Simulation summary

α-cristobalite SiO2(101) with 4.9 single silanols per nm², N atom (in C6H18N3Zr; bonded to 2 H and Zr; accepting an H bond from O) of the adsorbed product of the step O-Zr(NEtMe)3* + NH3 → O-Zr(NH2)(NEtMe)2* + HNEtMe (earlier: Zr(NEtMe)4 binds at O-H and loses NEtMe as HNEtMe), coverage 0.61 per nm²
functional: r2SCAN ΔSCF on r2SCAN+rVV10 geometries
remark: not checked against measurements; the product may have lower forms
N 1s binding energy shift relative to N bonded to 3 H in gas-phase NH₃: -2.18 eV
initial-state part of BE(N 1s) − BE(1s of N bonded to 3 H in NH₃ gas): 0.13 eV
final-state relaxation contribution to the N 1s chemical shift from nitrogen bonded to 3 hydrogen atoms in the free NH₃ molecule: -2.31 eV

hydroxylated monoclinic ZrO2(-111), with 4.5 bridging OH per nm², N atom (bonded to 2 C and Si, and to Zr of the surface) of intact adsorbed SiH2(NEt2)2, coverage 0.75 per nm²
functional: PBEsol ΔSCF on r2SCAN+rVV10 geometries
remark: not checked against measurements; a bond of the surface opens
N 1s core-level BE shift referenced to N bonded to 2 C and Si in the isolated BDEAS precursor: -0.47 eV

AlN(101̄0) fully covered with Al-NH₂ and N-H groups (one NH₂ per top Al, one H per top N), N atom (in C3H10AlN2O; bonded to 2 H and N; accepting 2 H bonds from N) of the adsorbed product of the step N-AlMe(OiPr)* + N2H4 → N-Al(OiPr)(NHNH2)* + CH4 (earlier: AlMe2(OiPr) monomer binds at N-H and loses Me as CH4), 1.08 nm⁻² coverage
functional: PBEsol ΔSCF on r2SCAN+rVV10 geometries
remark: not checked against measurements; the product may have lower forms
N 1s binding energy shift relative to N bonded to 2 H and N in gas-phase N₂H₄: -1.60 eV

wurtzite GaN in P6₃mc, indium dopant on a gallium site complexed with a germanium dopant on a gallium site, charge +1, atom: N with 1 Ge at 1.86 Å, 2 Ga at 1.97 to 1.98 Å and 1 In at 2.14 Å, 1.9 Å from the defect
functional: r2SCAN ΔSCF
remark: such values missed their lab check
N 1s core-electron binding energy shift (ΔCEBE) relative to the pristine lattice: 0.77 eV
initial-state contribution to the N 1s core-level shift relative to the perfect crystal: 0.82 eV
final-state contribution to the N 1s core-level shift relative to the perfect crystal: -0.05 eV

Si(001)–Si₃N₄ interface, N atom (bonded to 3 Si at 1.76 to 1.86 Å; 5.2 Å from the defect's centre; 0.1 Å into the amorphous Si3N4 from the interface) at interstitial H (charge +1; 0.4 Å into the Si from the interface) in a stack
functional: PBEsol ΔSCF on HSE06 geometries
remark: atoms' shifts narrowly missed their lab check; one small model of the interface
N 1s XPS peak shift toward higher binding energy from the average position inside the amorphous Si₃N₄ before the defect is introduced: -0.08 eV
N 1s ΔBE (initial-state part, ref. mean BE inside a-Si₃N₄ without the defect): 0.57 eV
final-state shift ΔE_FS(N 1s) vs. the mean line inside a-Si₃N₄ without the defect: -0.65 eV

Al2SiO5 on GaN(0001), N atom (bonded to 3 Ga at 1.93 to 1.95 Å and 1 Ge at 2.03 Å; bonded to the added Ge; 1.6 Å into the GaN from the interface at the Ga face (0001) of GaN) at a Ga dangling bond (backed by three N) with Ge in place of the Ga (charge 0; 0.6 Å into the GaN from the interface at the Ga face (0001) of GaN) in a stack
functional: r2SCAN ΔSCF on HSE06 geometries
remark: atoms' shifts narrowly missed their lab check; one small model of the interface
N 1s core-level shift relative to the same atom in the defect-free structure: 0.00 eV

HfO₂(1̄11) (monoclinic, clean surface), N atom (bonded to 2 C and Hf) of intact adsorbed HfCp(NMe2)3, 0.76 nm⁻² coverage
functional: r2SCAN ΔSCF on r2SCAN+rVV10 geometries
remark: not checked against measurements
core-level N 1s binding-energy shift relative to N bonded to 2 C and Hf in gaseous HfCp(NMe2)3, a mean over 3 such atoms: -0.43 eV
ground-state (initial-state) contribution to the N 1s binding-energy shift relative to N bonded to 2 C and Hf in gaseous HfCp(NMe2)3, averaged over 3 such atoms: 0.59 eV
relaxation contribution to the N 1s BE shift relative to N bonded to 2 C and Hf in the free HfCp(NMe2)3 molecule, a mean over 3 such atoms: -1.02 eV

coherent epitaxial film of Al₀.₂₅Ga₀.₇₅N on the (0001) surface of GaN, N atom (bonded to 1 Al at 1.87 Å and 3 Ga at 1.93 to 1.99 Å; 3.3 Å from the defect's centre; 1.1 Å into the Al0.25Ga0.75N from the interface at the Ga face (0001) of GaN) at an N vacancy (charge -1; 1.6 Å into the GaN from the interface at the Ga face (0001) of GaN) in a stack
functional: PBEsol ΔSCF on HSE06 geometries
remark: atoms' shifts narrowly missed their lab check; one small model of the interface; the alloy is an ordered stand-in; includes this model's interface dipole
N 1s CLS vs. the mean BE in the defect-free GaN interior: -0.69 eV
initial-state term of the N 1s XPS chemical shift, measured from the mean peak position within the GaN layer of the defect-free model: -0.66 eV
ΔE_B(N 1s), final-state component, referred to the average line inside the GaN in the defect-free structure: -0.03 eV

polar-oriented Al₀.₂₅Ga₀.₇₅N with Si₃N₄ overlayers, N atom (bonded to 3 Si at 1.66 to 1.76 Å; 5.3 Å from the defect's centre; 5.4 Å into the amorphous Si3N4 from the interface at the metal face (0001) of Al0.25Ga0.75N) at an N vacancy (charge -1; 3.7 Å into the amorphous Si3N4 from the interface at the N face (000-1) of Al0.25Ga0.75N) in a stack
functional: HSE06 ΔSCF
remark: atoms' shifts narrowly missed their lab check; one small model of the interface; includes this model's interface dipole
N 1s CLS vs. the mean BE in the defect-free Al₀.₂₅Ga₀.₇₅N interior: 0.30 eV

clean GaAs(110) surface, N atom (bonded to 2 C and Zr; one of 2 alike) of intact adsorbed Zr(NMe2)4, 0.74 nm⁻² coverage
functional: r2SCAN ΔSCF on r2SCAN+rVV10 geometries
remark: not checked against measurements
ΔE_b(N 1s) vs. gas-phase Zr[N(CH3)2]4 (N bonded to 2 C and Zr): 0.35 eV
N 1s core-level shift in the initial-state approximation, referenced to N with 2 C and one Zr as bonded neighbors in gaseous Zr[N(CH3)2]4: 1.71 eV
ΔE_FS(N 1s) relative to N bonded to 2 C and Zr in gaseous Zr(NMe2)4: -1.36 eV

Si(100)-(2×1) with one OH and one H coadsorbed on each dimer in a non-alternating arrangement along the row, N atom (in a molecule with no bond to the surface; bonded to H and 2 Si; accepting an H bond from O, donating an H bond to O) of intact adsorbed SiMe3(NHSiMe3), 0.85 nm⁻² coverage
functional: PBEsol ΔSCF on r2SCAN+rVV10 geometries
remark: not checked against measurements; the surface is metastable, as it has a lower form
N 1s core-level shift relative to N bonded to H and 2 Si in gas-phase SiMe3(NHSiMe3): -0.76 eV

SiO2 on Si3N4, N atom (bonded to 1 H at 1.01 Å and 2 Si at 1.71 to 1.75 Å; 5.1 Å from the defect's centre; 2.9 Å into the amorphous Si3N4 from the other interface) at an N vacancy (charge 0; spin moment 1 μB; 5.8 Å into the amorphous Si3N4 from the interface) in a stack
functional: HSE06 ΔSCF
remark: atoms' shifts narrowly missed their lab check; one small model of the interface; the mean of any spin-split line; atoms move off their sites; a lower structure may be missing
N 1s XPS peak shift toward higher binding energy from the average position inside the amorphous Si₃N₄ before the defect is introduced: 0.51 eV

bare, unpassivated (101) surface of the anatase polymorph of TiO₂, N atom (in C8H24N4Ta; bonded to 2 C and Ta) of the adsorbed product of the step Ta(NMe2)5 → Ta(NMe2)4* + NMe2*, 0.86 nm⁻² coverage
functional: HSE06 ΔSCF on r2SCAN+rVV10 geometries
remark: not checked against measurements; the product may have lower forms
N 1s BE shift, ref. N bonded to 2 C and Ta in gaseous Ta(NMe2)5, averaged over 5 such atoms: 1.05 eV

Si(001)–Si₄O₅N₂ interface, N atom (bonded to 3 Si at 1.71 to 1.73 Å; 3.4 Å from the defect's centre; 1.9 Å into the amorphous Si4O5N2 from the interface) at an N dangling bond (backed by two Si) with added F (charge 0; 5.0 Å into the amorphous Si4O5N2 from the interface) in a stack
functional: r2SCAN ΔSCF on HSE06 geometries
remark: atoms' shifts narrowly missed their lab check; one small model of the interface
N 1s XPS peak shift toward higher binding energy from the average position inside the amorphous Si₄O₅N₂ before the defect is introduced: 0.05 eV

bare Cu(111) surface, N atom (bonded to 2 C and Zr, and to Cu of the surface; one of 3 alike) of intact adsorbed ZrCp(NMe2)3, 0.67 nm⁻² coverage
functional: RPBE ΔSCF on r2SCAN+rVV10 geometries
remark: not checked against measurements
core-level N 1s binding-energy shift (relative to N bonded to 2 C and Zr in gaseous ZrCp(NMe2)3, a mean over 3 such atoms, after adding the adsorbate-free surface's work function): 0.34 eV

NH₂/NH-terminated β-Si₃N₄(0001) with 6.0 NH₂ nm⁻² and 6.0 NH nm⁻², N atom (in Cl5H5HfN3Si2; bonded to 2 H and Hf; accepting an H bond from N) of the adsorbed product of the step Hf-N-H* + Si2Cl6 → Hf-N-Si(SiCl3)Cl2* + HCl (earlier: HfCl4 binds at N-H and loses Cl as HCl, then NH3 replaces the grafted group's Cl with NH2, releasing HCl (three times); SiCl3 = trichlorosilyl), 0.67 nm⁻² coverage
functional: r2SCAN ΔSCF on r2SCAN+rVV10 geometries
remark: not checked against measurements; the product may have lower forms
N 1s binding energy shift relative to N bonded to 3 H in gas-phase NH₃: -4.26 eV
initial-state part of BE(N 1s) − BE(1s of N bonded to 3 H in NH₃ gas): -1.53 eV
final-state relaxation contribution to the N 1s chemical shift from nitrogen bonded to 3 hydrogen atoms in the free NH₃ molecule: -2.73 eV

BN in F-43m, vanadium (V, which isn't a vacancy) on B's site, charge +2, atom: N with 3 B at 1.59 Å and 1 V at 1.75 Å, 1.7 Å from the defect
functional: PBEsol ΔSCF on r2SCAN geometries
remark: such values missed their lab check; less sure, as charge may have moved towards the hole
N 1s core-electron binding energy shift (ΔCEBE) relative to the pristine lattice: 1.41 eV

hydroxylated wurtzite ZnO(0001), with 5.6 bridging OH per nm², N atom (in C7H19N2Sn; bonded to 2 C and Sn, and to Zn of the surface; one of 2 alike) of the adsorbed product of the step O-H* + Sn(iPr)(NMe2)3 → O-Sn(iPr)(NMe2)2* + HNMe2, coverage 0.92 per nm²
functional: r2SCAN ΔSCF on r2SCAN+rVV10 geometries
remark: not checked against measurements; the slab has an unscreened polarization field; the product may have lower forms
core-level N 1s binding-energy shift (relative to N bonded to 2 C and Sn in gaseous Sn(iPr)(NMe2)3): -1.72 eV
initial-state part of the N 1s shift (relative to N bonded to 2 C and Sn in gaseous Sn(iPr)(NMe2)3): -0.47 eV
final-state (screening) part of the N 1s shift (relative to N bonded to 2 C and Sn in gaseous Sn(iPr)(NMe2)3): -1.25 eV

hydroxylated MgO(111), with 13.1 bridging OH per nm², N atom (bonded to 2 C and Hf; accepting an H bond from O; one of 3 alike) of intact adsorbed Hf(NMe2)4, coverage 1.09 per nm²
functional: r2SCAN ΔSCF on r2SCAN+rVV10 geometries
remark: not checked against measurements
N 1s CLS vs. the N site with one Hf and 2 C as bonded neighbours in gas-phase TDMAHf: -1.84 eV
initial-state N 1s binding energy shift (vs. N bound to 2 C and Hf in gaseous TDMAH): -1.07 eV
N 1s binding-energy shift due to final-state effects, relative to nitrogen bonded to 2 C and Hf in gaseous tetrakis(dimethylamido)hafnium: -0.77 eV

polar-oriented GaN with SiO₂ overlayers, N atom (bonded to 3 Ga at 1.83 to 1.84 Å; 0.0 Å from the defect's centre; 1.0 Å into the GaN from the interface at the N face (000-1) of GaN) at an N dangling bond (backed by three Ga) (charge -1; 1.0 Å into the GaN from the interface at the N face (000-1) of GaN) in a stack
functional: PBEsol ΔSCF on HSE06 geometries
remark: atoms' shifts narrowly missed their lab check; one small model of the interface
N 1s CLS vs. the mean BE in the defect-free GaN interior: -1.93 eV
initial-state term of the N 1s XPS chemical shift, measured from the mean peak position within the GaN layer of the defect-free model: -2.08 eV
ΔE_B(N 1s), final-state component, referred to the average line inside the GaN in the defect-free structure: 0.15 eV

bare W(110) surface, N atom (bonded to 2 C and Hf) of intact adsorbed Hf(NEtMe)4, 0.67 nm⁻² coverage
functional: r2SCAN ΔSCF on r2SCAN+rVV10 geometries
remark: not checked against measurements; the hole is probably overscreened in this small cell; a charge-transfer final state, so the main line may lie higher
core-level N 1s binding-energy shift (relative to N bonded to 2 C and Hf in gaseous Hf(NEtMe)4, after adding the adsorbate-free surface's work function): 0.25 eV
final-state (screening) part of the N 1s shift (relative to N bonded to 2 C and Hf in gaseous Hf(NEtMe)4, after adding the adsorbate-free surface's work function): -1.52 eV

amorphous InGaZnO4 with 6.9 OH per nm², N atom (in C4H12HfN2; bonded to 2 C and Hf) of the adsorbed product of the step O-H* + O-Hf(NMe2)3* → (O)2Hf(NMe2)2* + HNMe2 (earlier: Hf(NMe2)4 binds at O-H and loses NMe2 as HNMe2), coverage 0.86 per nm²
functional: HSE06 ΔSCF on r2SCAN+rVV10 geometries
remark: not checked against measurements; one small patch, and a learned potential made the glass; the surface is metastable, as it has a lower form; the product may have lower forms
N 1s CLS vs. the N site with one Hf and 2 C as bonded neighbours in gas-phase TDMAHf: -0.66 eV

bare C54-TiSi2(001), N atom (in C9H17N2Zr; bonded to 2 C and Zr, and to Ti of the surface) of reacted ZrCp(NMe2)3 (split into C9H17N2Zr (on Si and Ti) and C2H6N (on Ti)), coverage 0.64 per nm²
functional: PBEsol ΔSCF on r2SCAN+rVV10 geometries
remark: not checked against measurements; the thin slab distorts; the surface is metastable, as it has a lower form; other products may be lower
core-level N 1s binding-energy shift (relative to N bonded to 2 C and Zr in gaseous ZrCp(NMe2)3, a mean over 3 such atoms, after adding the adsorbate-free surface's work function): -0.61 eV

bare (0001) surface of α-Al₂O₃, N atom (in C2H6N; bonded to 2 C, and to Al of the surface) of reacted Ta(NMe2)5 (split into C8H24N4Ta (on Al and O) and C2H6N (on Al)), 0.73 nm⁻² coverage
functional: HSE06 ΔSCF on r2SCAN+rVV10 geometries
remark: not checked against measurements; other products may be lower
N 1s BE shift, ref. N bonded to 2 C and Ta in gaseous Ta(NMe2)5, averaged over 5 such atoms: -0.91 eV